DFT results

formula, space group, case, functional, remark, result, experiment
TaVSi4, Cm, -, HISS, -, density of states within about 0.2 eV of the Fermi level 0.426 states/eV per atom, -
cesium hexafluoroplatinate(IV), "Fm-3m, No. 225", -, mBEEF, -, volume 21.4 Å³/atom, -
ordered Mg0.5Cd0.5Mn2Te3, "P3m1, No. 156", -, DFT (PBEsol), not the ground state, magnetic moment 1.66 μB/atom, -
AlTaPt2, "Pmm2, No. 25", -, MS2, -, density of states within about 0.2 eV of the Fermi level 0.431 states/eV per atom; mean Fermi velocity 4.771 10⁵ m/s, -
Cu2Au, "Cmcm, No. 63", -, vdW-DF3-opt1, -, density of states within about 0.2 eV of the Fermi level 0.318 states/eV per atom, -
Cd4ZnSe2Te3, Imm2, -, DFT (PBEsol), without LO-TO splitting, highest zone-center phonon 187 cm-1, -
ilmenite CdSnO3, R-3, +0.75% uniaxial strain along [11-20], evGW0@r2SCAN, -, computed band gap 2.65 eV, "unstrained CdSnO3 (ilmenite, R-3): band gap 3.07 eV"
Hf2Zr2CN3, "Pmmm, No. 47", -, DFT (PBEsol), -, resistivity at 300 K 12.8 μΩ cm, -